a 4-atom Ta cluster on α-cristobalite SiO2(101) with 2.4 OSiMe3 and 2.4 OH per nm², lowest form found, unreacted with the surface; HSE06+D3(BJ)//r²SCAN+rVV10 (remark: the same calculation in r2SCAN+rVV10 missed its lab check; may include a change of the surface itself; an atom lies within the surface; rests on an intact structure that is metastable against reacting with the surface); Eb/n relative to isolated gas-phase atoms (positive = bound): 4.24 eV; E_frag (2 + 2 atoms, fragments adsorbed): 5.20 eV
a 5-atom Nb cluster on bare GaAs(110), lowest form found, unreacted with the surface; DFT-PBEsol (remark: the same calculation in r2SCAN+rVV10 missed its lab check; an atom lies within the surface; rests on an intact structure that is metastable against reacting with the surface; the program warned about an electronic state); Eb/n relative to isolated gas-phase atoms (positive = bound): 6.44 eV
a 2-atom Sn cluster on monolayer 1T-PtSe2, lowest form found, unreacted with the surface; rev-vdW-DF2 (remark: the same calculation in r2SCAN+rVV10 missed its lab check; the program warned about an electronic state); Eb/n relative to isolated gas-phase atoms (positive = bound): 2.24 eV
5-atom Sb cluster on Si(100)-(2×1):H with one H on each dimer atom, lowest-energy structure found, unreacted with the surface; rev-vdW-DF2 (remark: the same calculation in r2SCAN+rVV10 missed its lab check); Eb/n relative to isolated gas-phase atoms (positive = bound): 2.39 eV